Simulation summary

* pristine C54-TiSi2(001), reaction MoCl5 → MoCl4* + Cl* at a full inhibitor layer of acetylacetone (enol) (bound by Hacac → C5H7O2* + H*; 2.6 per nm²), supercell area of 1.57 nm²: optB88-vdW//r²SCAN+rVV10 (remark: not checked against measurements; an unconfirmed saddle; its electronic state is in doubt; the adsorbed precursor is ionized, so this holds only at about one per cell; the inhibitors move aside, over an unknown barrier; the slab has a lower form) activation barrier (from the adsorbed state) -0.07 eV
* aqueous conversion of [Ge(H2PO4)2(OH)2(H2O)] (trigonal bipyramidal, singlet, ligand bound by 2 phosphoryl O, protonated at phosphoryl O ×4) to [Ge(H2PO4)2(OH)2] (tetrahedral, singlet, ligand bound by 2 phosphoryl O, protonated at phosphoryl O ×4), balanced by liquid water; ligand, in any protonation state: phosphate: PBE0-D3(BJ)/SMD//B3LYP-D4 with no outer waters (remark: not checked against measurements) standard Gibbs energy change at 25 °C -9.0 kJ/mol
* one Mo atom on free-standing monolayer 1H-MoS2 with Re in place of one Mo, landing site, 81 atoms in the sheet supercell: HSE06+rVV10 on r²SCAN+rVV10 geometries highest filled level relative to the vacuum (on the atom's side) -5.32 eV, lowest empty level relative to the vacuum (on the atom's side) -4.07 eV
* MoO2Cl2 on (1×1)-H/Ru(0001), H at fcc sites, non-dissociative adsorption, θ = 0.99 nm⁻²: r²SCAN+rVV10 deformation energy of the surface 0.00 eV, deformation energy of the adsorbate 0.00 eV, interaction energy of the deformed adsorbate and surface -0.48 eV, nonlocal dispersion term of the adsorption energy -0.36 eV, zero-point energy change on adsorption 0.01 eV, highest harmonic wavenumber of the adsorbate 1027 cm-1
* Ti-doped polar orthorhombic ZrO2 (Pca2₁) with Ti on 6.25% of cation sites, film constrained in plane to the (001) net of the polar phase, biaxially strained by 0%, own lowest-energy orientation, alloy modeled by one Zr30Ti2O64 SQS: HSE06 on r²SCAN+rVV10 geometries (remark: not checked against measurements) calculated band gap (counting any defect levels) 4.68 eV
* tetragonal HfSiO4 (hafnium(IV) silicate) (space group I4_1/amd), oxygen–silicon divacancy (V_O–V_Si), charge -3, spin 1/2, about Cs symmetry, nucleus: Hf with 7 O at 2.12 to 2.27 Å, with the most spin: PBEsol on HSE06 geometries net spin on the atom (in its Voronoi cell) 0.423 electrons
* cubic Al3Sc (scandium trialuminide) (space group Pm-3m), Nb in solid solution, chemical-potential range limited by precipitation of the pure elements or by vacancies forming spontaneously, without other compounds as competing phases: optB86b-vdW on r²SCAN geometries (remark: the same calculation in r2SCAN missed its lab check; this route is in doubt) equilibrium activation energy of diffusion by Al vacancies, from its most stable site (Al-rich) 4.79 eV, equilibrium activation energy of diffusion by Al vacancies, from its most stable site (Sc-rich) 2.00 eV
* 3C-carborundum (space group F-43m), substitutional niobium on the silicon site, ground-state configuration in each charge state: DD-r²SCAN (remark: not checked against measurements) isotropic principal value of the elastic dipole (positive if it expands the crystal) (charge +1, Fermi level at the valence band top) 10.6 eV
* hydroxylated monoclinic ZrO2(-111), with 4.5 bridging OH per nm², reaction [C5H7O2]* + Ru(tmm)(CO)3 → [C5H7O2]Ru(tmm)(CO)2* + CO (Ru(tmm)(CO)3 = tricarbonyl(trimethylenemethane)ruthenium) at a full inhibitor layer of acetylacetone (enol) (bound by Hacac + OH* → C5H7O2* + H2O; 3.0 per nm²), less one molecule per cell,, 1.33 nm² cell: ωB97M-V//r²SCAN+rVV10 (remark: not checked against measurements; from a constrained structure, not a true saddle; the reference layer relaxed to a lower form) transition-state energy (relative to the separated reactants) 1.65 eV, activation barrier (from the adsorbed state) 2.33 eV
* gaseous CH4⁺, doublet, cation of: methane: ωB97X-D3(BJ) shortest C-H distance (center to ligand) 1.085 Å, longest C-H distance (center to ligand) 1.188 Å, smallest H-C-H angle 57 degrees, largest H-C-H angle 125 degrees
* HF2⁻-mediated Si–N bond breaking in the Si(NH2)3-NHSi(OH)3 cluster model of silicon nitride in water, explicit solvation by 3 further H2O, 1 mol dm⁻³ etchant, by an associative mechanism: r²SCAN-D4/SMD//B3LYP-D4 (remark: this method missed its lab check; probably overstates the barrier, as another protonated group would leave first; ωB97M-V's Si-N barriers are far below those from measured etch rates) Gibbs energy barrier at 25 °C (largest rise from the reactants or any minimum reached first) 38.0 kJ/mol, log10 of the Eyring rate per bond in s⁻¹ (25 °C, 1 mol/L of etchant) 6.1
* O-deficient orthorhombic Pca2_1 Hf0.5Zr0.5O2 with uncompensated vacancies on 1.56% of the O sites, (111) film, +2% epitaxial strain, one Hf16Zr16O63 SQS supercell: r²SCAN+rVV10 (remark: not checked against measurements) lattice constant a 5.298 Å, lattice constant b 5.082 Å, lattice constant c 5.089 Å
* low-cristobalite SiO2 (101) facet terminated by single silanols at 4.9/nm², N atom (in C6H14NSi; bonded to 2 C and Si; accepting an H bond from O) of the adsorbed product of the step O-H* + SiMe3(NC4H8) → O-SiMe2(NC4H8)* + CH4, coverage = 0.61/nm2: HSE06 ΔSCF on r²SCAN+rVV10 geometries (remark: not checked against measurements; the product may have lower forms) core-level N 1s binding-energy shift (relative to N bonded to 2 C and Si in gaseous SiMe3(NC4H8)) 0.97 eV
* (Ga, Ta):ZrO2, antipolar orthorhombic Pbca, Ga/(all cations) = 3.12%, Ta/(all cations) = 3.12%, relaxed lattice parameters and positions (zero stress), one Zr30GaTaO64 SQS, no configurational averaging: HSE06 on r²SCAN+rVV10 geometries (remark: not checked against measurements) calculated band gap (counting any defect levels) 5.18 eV
* the aqueous cleavage of the Si-O bond of Si(OSiH3)3-OH (a cluster model of SiO2) by H2F3⁻, 3 further explicit waters, etchant at 1 mol/L, associative path: PBE0-D3(BJ)/SMD//B3LYP-D4 (remark: this method missed its lab check) Gibbs energy of the reactant complex relative to the separated reactants (25 °C) 23.2 kJ/mol, Gibbs energy of the first transition state relative to the separated reactants (Si-F forms and H transfer, 25 °C) 62.0 kJ/mol, Gibbs energy of the intermediate relative to the separated reactants (adduct, 25 °C) 35.5 kJ/mol, Gibbs energy of the second transition state relative to the separated reactants (Si-O breaks, 25 °C) 48.7 kJ/mol, Gibbs energy of the product complex relative to the separated reactants (25 °C) 11.2 kJ/mol
* isolated Rb⁰–W⁰ atom pair, lowest state identified, atoms colliding head-on, vs. initial relative kinetic energy: scalar-relativistic PBE0 (remark: not checked against measurements) distance of closest approach (at 300 eV) 0.938 Å, distance of closest approach (at 1000 eV) 0.691 Å, distance of closest approach (at 3000 eV) 0.510 Å
* isolated Ne⁰–Mg⁰ atom pair, in the lowest electronic state located: scalar-relativistic r²SCAN highest occupied orbital energy (1.4 Å apart) -4.12 eV, highest occupied orbital energy (1.5 Å apart) -4.13 eV, highest occupied orbital energy (1.6 Å apart) -4.16 eV, highest occupied orbital energy (1.8 Å apart) -4.23 eV, highest occupied orbital energy (2 Å apart) -4.32 eV, highest occupied orbital energy (2.2 Å apart) -4.43 eV
* cubic W (wolfram) (space group Im-3m), Sn_W at the (112) CTB: RPBE on r²SCAN geometries (remark: not checked against measurements) segregation energy (on the site nearest the fault plane, negative if bound) -0.208 eV, segregation energy (on the lowest site near the fault, negative if bound) -0.357 eV
* zinc-blende AlP (space group F-43m), Sn on Al's site, with the pure elements as reservoirs: rev-vdW-DF2 with HSE06 band edges (remark: not checked against measurements) formation energy with Fermi level in mid gap 1.34 eV, most stable charge with Fermi level in mid gap 1 e
* S substituting for Sc at the coincidence interface of Al3Sc(111) with two sheets of graphene, area per solute 0.87 nm², commensurate at 3:16 surface cells, twist angle of 30°, in-plane strains of 1.8% and 1.8% in the graphene: RPBE+D4 (remark: not checked against measurements; an idealized interface, with no sites tried inside the graphene; the solute relaxes over 1 Å off that site) segregation energy from a substitutional site in bulk Al3Sc (negative if bound) (most stable site) -1.49 eV
* otherwise H-covered Si(001)-2×1 with rebonded SB steps, reaction Si2H5* + H* → SiH2* + SiH4(g) (elimination from an adsorbed fragment; the group's SiH3 leaves with the other site's H) at two neighbouring rebonded atoms at a step's foot (Si-Si2H5 and Si-H), 4.73 nm² cell: transition-state theory on HSE06-D3(BJ)//r²SCAN+rVV10 with a ωB97M-V cluster correction (remark: not checked against measurements) log10 of the rate constant of crossing the barrier in s⁻¹ (400 °C) -9.1, log10 of the rate constant of crossing the barrier in s⁻¹ (600 °C) -4.3, log10 of the rate constant of crossing the barrier in s⁻¹ (800 °C) -1.3, log10 of the rate constant of crossing the barrier in s⁻¹ (1000 °C) 0.7
* regular homopolar Ge-Ge bond near the GeO2/Ge(001) interface, 1.1 Å into the Ge from interface 1, total charge 0, reaction: Ge-Ge + HF → Ge-F + H-Ge: HISS (remark: one path at one site in one model; not checked against measurements) forward barrier 2.78 eV, reverse barrier 1.39 eV, reaction energy (final less initial state) 1.39 eV
* gas-phase reaction GeCl3(OMe) → GeCl2(OMe) + Cl: r²SCAN-D4//PBE0-D3(BJ) bond dissociation enthalpy at 298 K 368.5 kJ/mol
* L12 TiPt3 (space group Pm-3m), cell and coordinates from the r²SCAN meta-GGA: PBEsol + Boltzmann transport with a constant mean free path (remark: the same calculation in r2SCAN missed its lab check; the mean Hall coefficient's sign depends on the scattering that is assumed; may not be converged) ordinary weak-field Hall coefficient at 295 K (negative if electron-like) 0.209 ×10⁻¹⁰ m³/C
* interstitial O in amorphous In-Ga oxide (In:Ga = 1:2), at a site where it rests at charge 0 as a peroxide ion, with O bonded to Ga at 1.91 Å, Ga at 1.94 Å, and O bonded to Ga at 1.99 Å, Ga at 2.03 Å, Fermi level at the conduction band minimum, against ½O2: DD-PBE0 (remark: a learned potential made the glass; not checked against measurements, and a related check on crystals missed; one site in one model) formation energy (charge 0) 1.05 eV, formation energy (charge -2) -1.82 eV
* La-substituted m-phase Hf0.5Zr0.5O2 (P21/c) with a La cation fraction of 18.8% and a compensating O-vacancy fraction of 4.69%, relaxed lattice parameters and positions (zero stress), one Hf13Zr13La6O61 SQS, no configurational averaging: r²SCAN+rVV10 (remark: not checked against measurements) Hill bulk modulus 133 GPa, Hill shear modulus 68 GPa
* gaseous B(OEt)3: PBE0-D3(BJ) dipole moment 0.30 D, HOMO energy -8.01 eV, calculated HOMO-LUMO gap 7.88 eV, zero-point energy 575.5 kJ/mol, standard entropy at 298 K 454 J/(mol K), harmonic wavenumber of the strongest infrared band 1368 cm-1
* (Mg, Ti)-codoped w-AlN with Mg on 8.33% and Ti on 8.33% of cation sites, (0001) film, εxx = εyy = -2%, single SQS cell (Al40Mg4Ti4N48), single ferroelectric domain: r²SCAN+rVV10 clamped-ion piezoelectric constant e33 -0.59 C/m², internal-strain part of the piezoelectric constant e33 1.97 C/m², clamped-ion elastic constant C33 475 GPa
* amorphous Ga-Zn-O with Ga:Zn = 2:1, 48 Ga atoms, quenched structure 2, no defects: DFT-r2SCAN (remark: not checked against measurements; a learned potential made the glass) mean initial-state Ga 1s binding-energy shift (of the 37 bonded to 4 O, relative to the mean of all) 0.04 eV, mean initial-state Ga 1s binding-energy shift (of the 10 bonded to 5 O, relative to the mean of all) -0.10 eV
* Sb-doped SiGe (F-43m, 8.7×10²⁰ cm⁻³, 3.7% of Ge sites substituted), neutral dopants arranged periodically in an ordered alloy, fixed undoped r2SCAN cell, without spin-orbit interaction: LAK on r²SCAN geometries (remark: not checked against measurements) Fermi level above the conduction band edge (undoped host with as many electrons in jellium) 0.252 eV
* orthorhombic Ni2Si (dinickel silicide) (space group Pnma), (111)-oriented surface, outer planes as cut: Si/Si/Ni/Ni at depths of 0.0/0.2/0.8/0.9 Å, axes: 5.0 × 3.7 × 7.0 Å: rev-vdW-DF2 (remark: not checked against measurements) work function 5.04 eV [experiment: Ni2Si (Pnma): work function = 4.94 eV]
* gas-phase dissociative electron attachment e⁻ + BH3(NHMe2) → BH2(NHMe2) + H⁻: CCSD(T)//ωB97X-D3(BJ) (remark: not checked against measurements) thermochemical threshold energy at 0 K 3.60 eV